First-principles data

DFT (r2SCAN) predicts that Ba3MoO6 (No. 12) (remark: without LO-TO splitting) has a highest zone-center phonon frequency of 759 cm⁻¹.
DFT (PBEsol) gives CsPdO6I (No. 149) (remark: without LO-TO splitting) a highest zone-center phonon frequency of 647 cm⁻¹.
DFT (PBEsol) gives FeB-type HfSi (No. 62) (+0.5% biaxial strain in the (100) plane) (remark: without LO-TO splitting) a highest zone-center phonon frequency of 405 cm⁻¹.
hybrid DFT (HSE06) predicts that Ag2SiSe3 (No. 14) (-1.2% uniaxial strain along [010]) (remark: without LO-TO splitting) has a highest zone-center phonon frequency of 471 cm⁻¹.
DFT (r2SCAN) predicts that MgHg2Te3 (No. 44) (at 6 GPa) (remark: without LO-TO splitting) has a highest zone-center phonon frequency of 306 cm⁻¹.
DFT (PBEsol) predicts that 2H-BaNiO3 (remark: without LO-TO splitting) has a highest zone-center phonon frequency of 642 cm⁻¹.
DFT (PBEsol) predicts that SrGa4O7 (No. 15) (+1.6% uniaxial strain along [001]) (remark: without LO-TO splitting) has a highest zone-center phonon frequency of 799 cm⁻¹.
DFT (PBEsol) gives NbCoGa2 (No. 123) (on the lattice of VCoGa2) (remark: without LO-TO splitting) a highest zone-center phonon frequency of 301 cm⁻¹.
DFT (PBEsol) gives KAgSe (No. 129) (remark: without LO-TO splitting) a highest zone-center phonon frequency of 149 cm⁻¹.
DFT (r2SCAN) predicts that ZrCuGaAl (No. 47) (remark: without LO-TO splitting) has a highest zone-center phonon frequency of 338 cm⁻¹.
DFT (PBEsol) predicts that LaNiBi (No. 216) (+1.2% shear strain between [001] and [110]) (remark: without LO-TO splitting) has a highest zone-center phonon frequency of 143 cm⁻¹.
SevenNet-0 (machine-learned potential) predicts that Ga4PAs2Sb (No. 82) (-1% uniaxial strain along [110]) (remark: without LO-TO splitting) has a highest zone-center phonon frequency of 304 cm⁻¹.
hybrid DFT (HSE06) predicts that TiIrCu (No. 63) (remark: without LO-TO splitting) has a highest zone-center phonon frequency of 290 cm⁻¹.
PET-OMat-S (machine-learned potential) gives LiHSe (Cc) (-1.6% uniaxial strain along [001]) (remark: without LO-TO splitting) a highest zone-center phonon frequency of 2299 cm⁻¹.
DFT (r2SCAN) predicts that Ca3MgPSbI2 (No. 6) (remark: without LO-TO splitting) has a highest zone-center phonon frequency of 288 cm⁻¹.
hybrid DFT (HSE06) predicts that Al4SbN3 (P21) (remark: without LO-TO splitting) has a highest zone-center phonon frequency of 921 cm⁻¹.
MACE-MPA-0 (machine-learned potential) predicts that YScSb (P4/nmm) (remark: without LO-TO splitting) has a highest zone-center phonon frequency of 218 cm⁻¹.
DFT (r2SCAN) gives BaCu3O4 (No. 65) (+4.5% uniaxial strain along [001]) (remark: without LO-TO splitting) a highest zone-center phonon frequency of 604 cm⁻¹.
MACE-MPA-0 (machine-learned potential) gives Ta2Zr3 (No. 69) (on the lattice of Ta2Nb3) (remark: without LO-TO splitting) a highest zone-center phonon frequency of 173 cm⁻¹.
PET-OMAD-S (machine-learned potential) predicts that NaGaAsH (No. 156) (remark: without LO-TO splitting) has a highest zone-center phonon frequency of 1487 cm⁻¹.
SevenNet-l3i5 (machine-learned potential) predicts that BaIn2O4 (No. 141) (remark: without LO-TO splitting) has a highest zone-center phonon frequency of 563 cm⁻¹.
PET-MAD-S 1.6 (machine-learned potential) gives ordered K0.2Na0.8F (No. 166) (remark: without LO-TO splitting) a highest zone-center phonon frequency of 386 cm⁻¹.
vdW-DF3-opt2 gives GePTe3 (No. 148) (+1.5% biaxial strain in the (0001) plane) (remark: without LO-TO splitting) a highest zone-center phonon frequency of 277 cm⁻¹.
hybrid DFT (HSE06) predicts that YScCTe (No. 186) (remark: without LO-TO splitting) has a highest zone-center phonon frequency of 508 cm⁻¹.